Simulation summary

Crystal	Case	Theory	Remark	Adsorption energy (negative if bound) [eV]
AlMe2(OiPr) adsorbed on α-cristobalite SiO2(101) with 4.9 single silanols per nm²	associative (non-dissociative) adsorption at 0.61 nm⁻²	r²SCAN+rVV10	this method missed its lab check; counts from the monomer, though the vapour can be largely dimers	-1.67